the reaction SiH3Cl* → SiH2Cl* + H* on Si-terminated IrSi(011) (axes b < a < c) precovered with 2.5 CH2CHCH2 per nm², 1.57 nm² cell by r2SCAN+rVV10//rev-vdW-DF2 (remark: the same calculation in rev-vdW-DF2 missed its lab check on clean surfaces' barriers; the layer rearranges into a higher form than its reference, and a lower one may exist; DFT didn't follow the whole path) -> barrier height from the adsorbed reactant to the transition state 0.26 eV, reverse barrier height, E_b,rev, from products at infinite separation on the surface 2.73 eV, energy of the activated complex relative to the reactant in the gas phase -0.06 eV, change in transition-state energy from the clean surface, with both energies relative to the gas 0.43 eV
reaction N2H4* → 2 NH2* on Ru(0001) precovered with 1.3 cod per nm², 1.59 nm² cell, cod: 1,5-cyclooctadiene by RPBE//rev-vdW-DF2 -> barrier height from the adsorbed reactant to the transition state 0.26 eV, reverse barrier height, E_b,rev, from products at infinite separation on the surface 1.93 eV
reaction Cu(Cp)* → Cu* + (Cp)* on Cu(111) by r2SCAN+rVV10//rev-vdW-DF2 (remark: the same calculation in rev-vdW-DF2 missed its lab check) -> barrier height from the adsorbed reactant to the transition state 0.50 eV
the reaction Rh(C2H4)(acac)* → Rh(acac)* + C2H4* on Rh(100), acac: acetylacetonate by rev-vdW-DF2 (remark: this method missed its lab check) -> barrier height from the adsorbed reactant to the transition state 0.64 eV